Crystal, Space group, Functional, Refractive index at 589 nm (along a), Refractive index at 589 nm (along b), Refractive index at 589 nm (along c)
KGa(SeO3)2, Pnma, r2SCAN shifted to the HSE06 gap, 1.85, 1.88, 1.78